Simulation summary

Crystal; Symmetry; Theory; Plasma frequency [eV]; Rms Fermi velocity [×10⁵ m/s]; Resistivity times mean free path [×10⁻¹⁶ Ω m²]; Lowest plasma frequency [eV]; Highest plasma frequency [eV]; Resistivity times mean free path along best axis [×10⁻¹⁶ Ω m²]
orthorhombic Al2ZnY; Cmcm; r2SCAN; 3.09; 4.56; 25.2; 2.51; 3.38; 21.3
tetragonal Al2Pd5U; I4/mmm; r2SCAN; 3.38; 3.28; 19.3; 2.60; 3.72; 15.5
orthorhombic SnGa2Ag8; Imm2; r2SCAN; 5.77; 9.02; 14.0; 4.84; 6.41; 12.1
monoclinic Pt2Pd5Ti5; C2/m; r2SCAN; 2.67; 2.35; 17.5; 2.08; 3.27; 11.3